{"formula": "gas-phase dissociative ionization e⁻ + Sn(nBu)Cl2 → SnCl2⁺ + nBu + 2 e⁻", "xc": "r²SCAN-D4//ωB97X-D3(BJ)", "remark": "not checked against measurements", "thermodynamic energy threshold E_thr at 0 K [eV]": 10.65}
{"formula": "gas-phase dissociative electron attachment e⁻ + Hacnac → CH3NHC(CH)CH3 + CH3CO⁻", "case": "parent molecule: 4-methylamino-3-penten-2-one", "xc": "PBE0-D3(BJ)//ωB97X-D3(BJ)", "remark": "not checked against measurements", "thermodynamic energy threshold E_thr at 0 K [eV]": 4.37}
{"formula": "the gas-phase dissociative electron attachment e⁻ + ReO(OH) → Re(OH)⁻ + O", "xc": "CCSD(T)//ωB97X-D3(BJ)", "remark": "not checked against measurements; some of this molecule's thresholds have a large triples correction", "thermodynamic energy threshold E_thr at 0 K [eV]": 5.81}
{"formula": "I atom elimination from RhI3 upon gas-phase electron capture to leave the RhI2⁻ anion", "xc": "CCSD(T)//ωB97X-D3(BJ)", "remark": "not checked against measurements; some of this molecule's thresholds have a large triples correction; includes a large, rough spin-orbit shift; a ground state's spin is unsure", "thermodynamic energy threshold E_thr at 0 K [eV]": -1.83}
{"formula": "gas-phase ion-pair formation e⁻ + Ta(NtBu)Br → Ta(NtBu)⁺ + Br⁻ + e⁻", "xc": "PBE0-D3(BJ)//ωB97X-D3(BJ)", "remark": "not checked against measurements; a ground state's spin is unsure", "thermodynamic energy threshold E_thr at 0 K [eV]": 7.47}
{"formula": "the gas-phase dissociative ionization e⁻ + AuCl(CO) → Au(CO) + Cl⁺ + 2 e⁻", "xc": "CCSD(T)//ωB97X-D3(BJ)", "remark": "not checked against measurements", "thermodynamic energy threshold E_thr at 0 K [eV]": 17.50}
{"formula": "the gas-phase dissociative ionization e⁻ + ZnEt(NMe2) → Zn(NMe2) + C2H5⁺ + 2 e⁻", "xc": "CCSD(T)//ωB97X-D3(BJ)", "remark": "not checked against measurements", "thermodynamic energy threshold E_thr at 0 K [eV]": 11.20}
{"formula": "gas-phase electron-impact dissociative ionization C2F5 + e⁻ → F⁺ + CF3CF + 2e⁻", "case": "parent molecule: pentafluoroethyl radical", "xc": "ωB97M-V//ωB97X-D3(BJ)", "remark": "not checked against measurements", "thermodynamic energy threshold E_thr at 0 K [eV]": 22.15}